AlB2-type manganese diboride, compare: mixture by LDA => computed LDA band gap 0.00 eV [measured: band gap = 0 eV (a metal, no gap)]
NiSr2Si [Pmmn, orthorhombic] by r2SCAN => heat of formation -0.34 eV atom⁻¹
Mg3ZnSe4 [Pmn21], temperature: 300 by Boltzmann equation in r2SCAN => direction-averaged lattice contribution to the thermal conductivity at 300 K from Boltzmann transport theory at the r2SCAN level 12.33 W/(m·K), lattice thermal conductivity along the least conductive direction at 300 K (r2SCAN) 12.21 W/(m·K), max-to-min anisotropy ratio of the phonon thermal conductivity at 300 K from r²SCAN BTE calculations 1.02, average phonon broadening relative to mode frequency at 300 K from the BTE with the r2SCAN functional 0.80 %, wave-like tunneling fraction of the lattice thermal conductivity at 300 K from the Boltzmann transport equation with r2SCAN 1.07 %
Co2CaSi3 [I4/mmm, tetragonal] by r2SCAN (remark: the magnetic order is undecided) => largest atom-resolved magnetic moment 0.17 μ_B, saturation magnetisation μ_0M_s 0.02 T, absolute spin polarisation at the Fermi level 2 %, energy advantage of parallel spin alignment over the best alternative arrangement 1 meV per magnetic atom
Mg2AsN3 [Cmc21, orthorhombic] by r2SCAN+rVV10 => atomic volume 11.9 Å³ per atom
Pr2NBr2F [Ibam, orthorhombic] by optB86b-vdW => atomic volume 21.3 Å³ per atom
(1 1 -1) ordered ZnSiSb0.5As1.5 surface [C2, monoclinic] by r2SCAN+rVV10 => specific surface energy 0.84 J m-2
lanthanum yttrium oxide [R3c, rhombohedral] by r2SCAN => optical dielectric constant calculated with r2SCAN 4.13